{"formula": "vacuum-separated HfO2 (001) slab containing 6 cation planes and constructed from the antipolar orthorhombic structure (space group Pbca)", "case": "orientation given for a 10.0 × 5.2 × 5.0 Å bulk cell, uncapped, aluminum doping in the second cation plane, 2 Al in place of Hf with 1 oxygen vacancy per 52 Å² cell", "xc": "r²SCAN on r²SCAN+rVV10 geometries", "remark": "the same calculation in r2SCAN+rVV10 missed its lab check; includes a move of the O vacancy to the surface; the doped film is only metastable with the dopants in the middle", "segregation energy from the film's middle (negative if favorable) [eV per Al]": -0.982}
{"formula": "a free-standing (-111) film of 6 cation layers cut from monoclinic (P21/c) ZrO2", "case": "with 2 H2O taken up on each face, doped with 2 Al for Zr and 1 O vacancy per 44 Å² cell, dopants in the second cation layer", "xc": "r²SCAN+rVV10", "remark": "this method missed its lab check", "segregation energy from the film's middle (negative if favorable) [eV per Al]": -0.435}
{"formula": "free-standing slab model of the anatase (I41/amd) TiO2 (101) surface containing 6 cation layers", "case": "(2×1) slab cell, clean, 2 Al-for-Ti substitution and 1 V_O per 39 Å² surface unit cell, dopants in the surface cation plane", "xc": "r²SCAN+rVV10", "remark": "this method missed its lab check", "segregation energy from the film's middle (negative if favorable) [eV per Al]": -0.149}